Simulation summary

Crystal & Symmetry & Case & Method & Remark & Defect formation enthalpy ΔH$_{f}$ [eV] \\
\hline
Sr$_{2}$Rh$_{4}$Sn$_{3}$Bi & #115 & neutral point defect v$_{\mathrm{Sn}}$ (5-fold site), 30-atom supercell, elemental reference states & PET-MAD-S 1.6 (machine-learned potential) & - & 3.31 \\
YCrO$_{4}$F & #12 & neutral point defect v$_{\mathrm{Cr}}$, 28-atom supercell, elemental reference states & rSCAN & doubtful: it includes the strain energy of another functional's geometry & 9.97 \\